Simulation summary

According to PET-OMAD-S (machine-learned potential), AlPtSr (space group P6̄2m) has a lowest optical phonon at the zone centre (negative if imaginary) of 63.64 cm⁻¹.
According to r2SCAN+rVV10, TiMo₂S₃Se₃ (space group P3m1) has a lowest optical phonon at the zone centre (negative if imaginary) of 26.92 cm⁻¹.